Calculated properties

- pristine Si(001)(2×1), band of the Si-H stretch of SiH bonded to two Cl and Ge (one mode per cell) at the reacting site after the step SiH2Cl2(g) → SiHCl2* + H* (at the two atoms of one dimer (bare Si and bare Ge)), simulation cell of 2.4 nm²: r2SCAN+rVV10 (remark: the product may have lower forms) harmonic frequency 2213 cm-1, fundamental frequency in the Morse oscillator model 2132 cm-1, harmonic frequency with H replaced by D 1592 cm-1
- β-Si3N4, P-H pair (P_Si–H_i), charge 0, Cs symmetry, local vibrational mode: the 3rd highest of 3, mostly of atoms other than the defect's H, in a phonon gap: r²SCAN (remark: its lab check passed, but had no case like this) harmonic vibrational frequency 801 cm-1, harmonic vibrational frequency of the deuterated defect (H → D) 796 cm-1
- a-SiO2 (4.1 OH/nm²), band of the umbrella of CH3 bonded to N (mixed with the antisymmetric deformation of CH3 bonded to N; 4 modes per cell) at the reacting site before the step O-H* + O-Hf(NEtMe)3* → (O)2Hf(NEtMe)2* + HNEtMe (earlier: Hf(NEtMe)4 binds at O-H and loses NEtMe as HNEtMe), simulation cell of 1.5 nm²: GGA-PBEsol (remark: such values missed their lab check in r2SCAN+rVV10; one small patch, and a learned potential made the glass) mean harmonic wavenumber weighted by IR intensity 1382 cm-1
- 4H-SiC in P63mc, interstitial N next to interstitial O, 4H polytype, charge -1, Cs symmetry, local vibrational mode: the 2nd highest of 5: r²SCAN harmonic vibrational frequency 1076 cm-1, ν̃_harm (¹⁴N → ¹⁵N at the defect's N) 1061 cm-1, harmonic wavenumber after ¹⁶O → ¹⁸O isotopic substitution of the defect's oxygen 1072 cm-1, wavenumber ν̃ in the harmonic approximation (C-13 rather than C-12 at a site 1.42 Å away from the defect's N) 1062 cm-1
- hydroxyl-terminated monoclinic HfO2(-111) with 2.3 terminal and 2.3 bridged OH per nm², band of the skeletal bend at C bonded to Mo and O (mixed with the skeletal bend at Mo bonded to five C and O; skeletal bend at O bonded to C and Hf; the 3rd highest in wavenumber of 3 such; 4 modes per cell) at the reacting site after the step Mo(CO)6 → Mo(CO)5* + CO, simulation cell of 1.3 nm²: rev-vdW-DF2 (remark: such values missed their lab check in r2SCAN+rVV10; the product may have lower forms) mean harmonic wavenumber weighted by IR intensity 375 cm-1
- corundum (Al2O3), Si-H pair (Si_Al–H_i), charge 0, C1 symmetry, local vibrational mode: the 3rd highest of 3, a bend or wag of H across its bond to Si: RPBE at r2SCAN's lattice (remark: the structure may be metastable in r2SCAN) harmonic vibrational frequency 1197 cm-1
- AlN(10-10), with one F on each top Al and one H on each top N, band of the antisymmetric Al-N stretch of NH bonded to three Al (mixed with the skeletal bend at NH bonded to three Al; skeletal bend at Al bonded to F and three N; 7 modes per cell), simulation cell of 0.9 nm²: rev-vdW-DF2 mean harmonic wavenumber weighted by IR intensity 643 cm-1
- As1 Ga1, Si-Si pair (Si_As–Si_Ga), charge 0, C3v symmetry, local vibrational mode: the highest of 4, shared by the defect's Si and Si: PBEsol at r2SCAN's lattice harmonic vibrational frequency (64-site supercell, single k-point) 448 cm-1